{"compound": "MgZnCd2Te4", "space_group": "Cm", "system": "under biaxial strain of +3% in the (010) plane", "method": "DFT (PBEsol)", "remark": "doubtful", "mean high-frequency relative permittivity": 8.166, "mean long-wavelength refractive index": 2.858}
{"compound": "MgCdZn2Se4", "space_group": "P-42m", "method": "DFT (PBEsol)", "remark": "doubtful", "mean high-frequency relative permittivity": 6.743, "mean long-wavelength refractive index": 2.597}
{"compound": "Ba3Sr3As2PBr3", "space_group": "Cm", "system": "under biaxial strain of +1.2% in the (010) plane", "method": "DFT (PBEsol)", "remark": "doubtful", "mean high-frequency relative permittivity": 6.007, "mean long-wavelength refractive index": 2.451}
{"compound": "Tl2HgSiSe4", "space_group": "I-42m", "system": "0.5 GPa", "method": "DFT (PBEsol)", "remark": "doubtful", "mean high-frequency relative permittivity": 10.78, "mean long-wavelength refractive index": 3.284}